Within optB88-vdW on rev-vdW-DF2 geometries, an ordered monolayer of the phosphonic acid C8H19O3P (R-PO(OH)2 → RPO3H* + ½ H2, R = octyl) on bare Cu(100) substrate (molecular coverage 5.26 nm⁻², 2 per periodic cell) (remark: not checked against measurements; noisy by about 0.05 eV) is found to have a work function of the bare surface of 4.84 eV.

Within a collision-limit estimate on PBE0-D3(BJ), the gas-phase reaction IrCp(CO)(NH3) → IrCp(CO) + NH3 (remark: not checked against measurements; a ground state's spin is unsure) is found to have a common logarithm of an upper bound on the high-pressure-limit rate constant in s⁻¹ at 200 °C of 2.1, a common logarithm of an upper bound on the high-pressure-limit rate constant in s⁻¹ at 300 °C of 4.9 and a common logarithm of an upper bound on the high-pressure-limit rate constant in s⁻¹ at 400 °C of 6.9.

the aqueous cleavage of the Si-O bond of Si(OH)3-OGe(OH)3 (a cluster model of SiGe's oxide) by water (helped by H3PO4) (extra explicit waters: 3, etchant: 1 M, mechanism: associative) was studied in ωB97M-V/SMD//B3LYP-D4 (remark: this method missed its lab check), where its gas-phase electronic energy term in the Gibbs free energy barrier ΔG‡ at 25 °C equals -48.6 kJ/mol, its continuum solvation contribution to the Gibbs energy of activation at 25 °C equals 42.4 kJ/mol, its zero-point component ΔE_ZPE of the Gibbs activation energy at 25 °C equals 15.5 kJ/mol, its thermal enthalpy contribution to ΔG‡ at 25 °C equals -6.6 kJ/mol and its entropic contribution (−TΔS‡) to the Gibbs free energy of activation at 25 °C equals 72.2 kJ/mol.

Within rev-vdW-DF2, the reaction Ru(cymene)(chd)* → Ru(chd)* + cymene* on Ru(0001) precovered with 0.6 cymene per nm² (1.59 nm² cell, chd: 1,3-cyclohexadiene, cymene: p-cymene) (remark: this method missed its lab check on clean surfaces' barriers; the barrier may be too high, as the path starts above the reactants' lowest state; any barrier to entering the layer is left out) is found to have an Ea,app (from the gas-phase reactant) of -0.54 eV.

Fe adatom on a free-standing 1T-ZrS₂ monolayer containing a single top-layer S vacancy (activated state for permeation through the membrane) was studied in r2SCAN+rVV10 (remark: the spin state depends on the k-mesh), where its Hirshfeld magnetic moment of Fe equals 2.55 μ_B and its total spin magnetic moment equals 2 μ_B.

CO(ads) on O-precovered Mo(110) with an O areal density of 6.2 × 10^14 cm⁻² (surface cell area 1.12 nm²) was studied in rev-vdW-DF2, where its nearest-neighbour C_ads–Mo_surf distance equals 2.02 Å and its intramolecular C–O bond length of the adsorbed species equals 1.17 Å.

Within r2SCAN+rVV10, a Ti atom (bonded to 4 I) of gaseous titanium tetraiodide (TiI4) (single molecule in vacuum) is found to have an internuclear distance of the titanium-iodine bond of 2.54 Å.

An O atom (neighbours In at 2.04 Å (which has 4 O), In at 2.22 Å (6 O), In at 2.29 Å (6 O), In at 2.42 Å (6 O); 3.42 Å from the defect) at an O vacancy (charge +1; the missing O was bonded to 4 In; nearest metals In at 2.0 Å, In at 2.2 Å, In at 2.3 Å, In at 2.7 Å and In at 3.4 Å) in a-In₂O₃ was studied in HSE06 on r2SCAN geometries (remark: not checked against measurements; a learned potential made the glass; it may ionize in a larger cell; this form is never the stable one in HSE06), where its A_iso(¹⁷O) equals -22.0 MHz, its smallest-magnitude principal component of the oxygen-17 hyperfine interaction equals -15.3 MHz, its intermediate-magnitude principal component of the oxygen-17 hyperfine interaction equals -15.4 MHz and its largest-magnitude principal value of the ¹⁷O hyperfine tensor equals -35.2 MHz.